formula, space group, case, theory, remark, result, experiment
Al1 Cu2 Pt1 Sc4 (11-20) surface, #166, 9.2 Å thick, r2SCAN, -, DOS within ~0.2 eV of EF 0.711 states/eV per atom, -
Fe7Co, I4/mmm, "(100) surface, 4.0 Å film", MACE-MPA-0 (machine-learned potential), -, specific surface energy 2.30 J m⁻², -
S1 Sb2 Te2, #10, "nanosheet, N = 3 layers", HSE06+D3, -, electron affinity (EA) 4.65 eV, -
Au1 Cr1 Pd3 (001) surface, #15, 6.8 Å thick, r2SCAN, not the ground state; doubtful: it includes the strain energy of another functional's geometry, specific surface energy 1.33 J m⁻², -
triiron silicide, #194, -, PBEsol, -, net spin moment 1.14 μ_B/atom, "Fe3Si (D0_3, Fm-3m): saturation moment per atom = 1.27 μB (6.5 K, bulk, prepared at 800 C)"
GaAl6PAs6, R3m, "neutral As-on-Al antisite (site 3 of 6), 42-atom cell", LDA, -, calculated width of the largest electronic gap close to EF 0.329 eV; calculated highest occupied to lowest unoccupied eigenvalue gap 0.324 eV, -
Mo2 Se8 Ti1 W1, #25, "neutral Se vacancy (next to 2 Mo and 1 Ti), supercell size: 24 atoms, reference: pure elements", SevenNet-0 (machine-learned potential), doubtful: it includes the strain energy of another functional's geometry, ΔEf 1.91 eV, -
ordered Hf0.5Ti0.5NiSi4, #1, "neutral Ni vacancy (5-fold site), supercell size: 36 atoms, reference: pure elements", rMS-RPBEl, doubtful: it includes the strain energy of another functional's geometry, ΔEf 1.32 eV, -
Al5 Rh1, #140, "neutral Al vacancy (2-fold site), 48 atoms per supercell", r2SCAN+SOC, -, DOS within ~0.4 eV of EF 0.329 states/eV per atom, -
In2 P1 Pt8, #123, "neutral In self-interstitial, 33 atoms per supercell", HSE06, -, DOS within ~0.4 eV of EF 0.197 states/eV per atom, -
Bi1 Pb3 Ru2, #12, -, PBEsol, -, polycrystalline transverse sound velocity 1.654 km s⁻¹; ΘD (elastic) 187.6 K, -
Al2 Ca2 Sc1 Se6, #5, -, PET-MAD-S 1.6 (machine-learned potential), -, "Hill shear modulus 34.80 GPa; E_VRH 85.57 GPa; largest normal-mode wavenumber at the simulation cell's Brillouin-zone center 325.2 cm-1; E_mix (ref. Ca2Sc3Se6 and Ca2Al3Se6, both C2/m) 7.339 meV atom⁻¹; Poisson's ratio νH in the Hill approximation 0.230; aggregate compressional wave velocity VP 4.884 km s⁻¹", -
FrLiHgSe2, I-4m2, "Cl substituting for Se, 1 in 10", PET-MAD-S 1.6 (machine-learned potential), -, substitution energy -0.45 eV, -
CuGa2AsSe2, Cmc21, -, HSE06, -, enthalpy of formation -0.47 eV/atom, -
As1 Cu2 O4, #141, "substitutional Si on the As site, 1-in-4 replacement", r2SCAN, -, DOS within ~0.4 eV of EF 0.276 states/eV per atom; spin polarization around the Fermi energy -99.75 %; net spin magnetization integrated over the cell 5 μB; maximum atom-resolved spin moment 0.478 μB, -
Co1 La6 Zn2, #189, "substitutional Ga on the Zn site, 1-in-6 replacement", HSE06, -, DOS within ~0.4 eV of EF 0.963 states/eV per atom, -